Relaxed structures from a DFT study of the gas-phase oxidative addition IrH(PF3)3 + SiH2Cl2 → IrH(SiH2Cl)Cl(PF3)3

They can include metastable forms and fragments. Learned potentials proposed many of the starting structures.

A free molecule (2 Cl, 9 F, 3 H, 1 Ir, 3 P and 1 Si atoms, singlet), relaxed in ωB97X-D3(BJ):
19
pbc="F F F"
Ir 0.26 -0.517 -0.092
Cl 1.173 -2.492 1.001
F 3.483 -0.597 -0.427
P 2.263 0.337 -0.497
F 2.771 1.513 0.378
F 2.483 0.95 -1.902
F -2.722 -1.573 0.828
P -1.678 -1.608 -0.31
F -2.574 -1.225 -1.511
F -1.581 -3.126 -0.542
F 1.038 0.115 3.024
P -0.022 0.428 1.943
F -0.011 1.976 2.037
F -1.312 0.121 2.74
H 0.488 -1.205 -1.545
Si -0.689 1.346 -1.179
H 0.147 2.572 -1.104
H -1.037 1.121 -2.6
Cl -2.479 1.864 -0.243
